Computed values

We ran GGA-PBE on the (010) surface of CrB-type NiZr (10.0 Å thin film) and found that its surface energy is 1.56 J m-2.
We ran SevenNet-l3i5 (machine-learned potential) on the (001) surface of Ta₃Ge₄Si₂ (C2) (20.0 Å thin film) and found that its surface energy is 1.55 J m-2.
When the (110) surface of rock-salt BaSe (Fm-3m) (11.6 Å film) is calculated with MACE-MPA-0 (machine-learned potential), the surface energy is 0.61 J m-2.
When the (100) surface of Ti₂SiGe (Pmn2₁) (7.3 Å thin film) is calculated with rSCAN (remark: doubtful: it includes the strain energy of another functional's geometry), the surface energy is 1.75 J m-2.
We ran SevenNet-l3i5 (machine-learned potential) on the (010) surface of NiCoGeSi (P2₁/m) (9.7 Å thin film) and found that its surface energy is 1.44 J m-2.
We ran PW91 on the (010) surface of Pt2Mo-type Ni₂V (Immm) (8.8 Å thin film) (remark: doubtful: it includes the strain energy of another functional's geometry) and found that its surface energy is 3.07 J m-2.
When the (100) surface of Li3Cl2I (I4/mmm) (5.8 Å film) is calculated with LDA (remark: doubtful: the cell's symmetry or starting geometry may have kept it from a lower structure), the surface energy is 0.34 J m-2.
We ran GGA-PBE on the (110) surface of MoOS (F4̄3m) (5.9 Å thin film) and found that its surface energy is 0.39 J m-2.
When the (001) surface of β-molybdenum monoboride (Cmcm) (7.7 Å thin film) is calculated with GGA-PBE (remark: doubtful: it includes the strain energy of another functional's geometry), the surface energy is 3.46 J m-2.
We ran GGA-PBE on the (11-20) surface of Zr4AlPb (P-6m2) (5.0 Å film) (remark: doubtful: it includes the strain energy of another functional's geometry) and found that its surface energy is 1.37 J m-2.
We ran GGA-PBE on the (110) surface of sodium bismuthide (Fm3̄m) (10.7 Å thin film) (remark: doubtful: it includes the strain energy of another functional's geometry) and found that its surface energy is 0.36 J m-2.
When the (110) surface of calcium hexaboride (Pm3̄m) (11.7 Å thin film) is calculated with r²SCAN, the surface energy is 3.14 J m-2.